Simulation summary

diamond cubic Si in Fd-3m, N on Si's site next to interstitial C, charge -1, atom: C with 4 Si at 1.94 to 2.00 Å, part of the defect by PBEsol ΔSCF on r²SCAN geometries (remark: such values missed their lab check; one k-point can split like atoms by about 0.3 eV) => core-level C 1s binding-energy shift (relative to C on Si's site at charge 0) -0.69 eV
the gas-phase dissociative electron attachment e⁻ + Lu(OH)3 → Lu(OH)2⁻ + OH by ωB97M-V//ωB97X-D3(BJ) (remark: not checked against measurements) => thermochemical threshold energy at 0 K 4.24 eV
the reaction N2H4* + O* → NH2NH* + OH* on Ru(0001) by rev-vdW-DF2 (remark: this method missed its lab check) => activation barrier from the separately adsorbed reactants 0.58 eV
amorphous Al2O3 with 7.2 OH per nm², full inhibitor layer of butylamine (bound by BuNH2 + OH* → C4H10N* + H2O), 1.11 nm² cell, 3.6 molecules per nm² by r²SCAN+rVV10 (remark: one patch of a glass that a learned potential made; some protons have moved; the full layer is unfavourable at 200 °C and 100 Pa; the slab has a lower form) => highest occupied level of the slab (relative to vacuum) -5.52 eV, lowest unoccupied level of the slab (relative to vacuum) -0.94 eV
SiOCH, modeled as methylated amorphous SiO$_2$ with 2.8 Si-CH$_3$ and 1.4 OH per nm², reaction O-H* + Ru(EtCp)2 → O-Ru(EtCp)* + EtCpH (Ru(EtCp)2 = bis(ethylcyclopentadienyl)ruthenium) at a full inhibitor layer of benzoic acid (bound by PhCOOH + OH* → C7H5O2* + H2O; 0.7 per nm²), supercell area 1.45 nm², p$_{gas}$ = 10 Pa by transition-state theory on rev-vdW-DF2//r²SCAN+rVV10 (remark: not checked against measurements; an unconfirmed saddle; one patch of a glass that a learned potential made; the separated products may be too high; the slab may have a lower form; with estimated vibrations) => log10 of the net rate per site in s⁻¹, ignoring competing reactions (150 °C) -23.9, log10 of the net rate per site in s⁻¹, ignoring competing reactions (250 °C) -18.5, log10 of the net rate per site in s⁻¹, ignoring competing reactions (350 °C) -14.9
SiF adsorbed on Pt(111), 1.29 nm² of surface per periodic cell by rev-vdW-DF2 (remark: the surface itself rearranges) => mean formation energy per adsorbate (7.0 per nm², against HF(g), SiH4(g) and H2(g)) -3.23 eV
MgO/BeO superlattice (rock salt, (001) orientation), 2 and 1 cation planes in turn, stress-free, space group Cmc21, pseudocubic axes a ≤ b by DFT-LDA (remark: not checked against measurements; the rock-salt cell is probably only metastable; functionals give different forms of the rock-salt cell; functionals give different space groups) => mean polar displacement of Mg along a 0.121 Å, mean polar displacement of Mg along b 0.000 Å, mean polar displacement of Mg along c 0.000 Å, ionic polarization from formal charges 39.1 μC/cm²
initially bare Ge(100), with buckled dimers (p(2×2)), after adsorbing 1.6 HCl per nm², 1.28 nm² cell by r²SCAN+rVV10 => mean Bader charge (added Cl bonded to 1 Ge) -0.56 e, mean Cl-Ge bond length (added Cl bonded to 1 Ge) 2.185 Å
pristine W(110), reaction MoOF4 → MoF4* + O* at a full inhibitor layer of bis(dimethylamino)dimethylsilane (bound by SiMe2(NMe2)2 → SiC4H12N* + C2H6N*; 1.3 per nm²), less one molecule per cell,, supercell area 1.48 nm², p$_{gas}$ = 10 Pa by transition-state theory on rev-vdW-DF2//r²SCAN+rVV10 (remark: not checked against measurements; with estimated vibrations) => log10 of the net rate per site in s⁻¹, ignoring competing reactions (250 °C) 4.2, log10 of the net rate per site in s⁻¹, ignoring competing reactions (400 °C) 4.2, log10 of the net rate per site in s⁻¹, ignoring competing reactions (550 °C) 4.0
Al(CH3)2Cl* + RuF5* → Al(CH3)2ClF* + RuF4* on RuAl(100) (Al termination) by r²SCAN+rVV10//rev-vdW-DF2 (remark: the same calculation in rev-vdW-DF2 missed its lab check) => activation barrier from the separately adsorbed reactants 0.53 eV
Pca2_1 ZrO$_2$:(Al,Ge) with 6.25% Al and 3.12% Ge on the cation sublattice and 1.56% charge-compensating V_O on the O sublattice, 0 GPa, one Zr$_{29}$Al$_2$GeO$_{63}$ quasirandom supercell, lowest of the unconstrained ferroelectric switching paths found, 32 formula units by HSE06 on r²SCAN+rVV10 geometries (remark: the polar phase is strongly distorted) => theoretical band gap (at the transition state) 4.78 eV
β-Si$_3$N$_4$ in P6$_3$/m, Si-site Ir, global-minimum configuration found for each charge state by HSE06 hybrid DFT (remark: the supercell may bias an open shell's anisotropy; not checked against measurements) => slope of the formation energy with tensile biaxial strain in the (001) plane (charge 0) -147 meV/%, slope of the formation energy with tensile strain under uniaxial stress along [100] (charge 0, minimum over orientations) -178 meV/%, slope of the formation energy with tensile strain under uniaxial stress along [100] (charge 0, maximum over orientations) 41 meV/%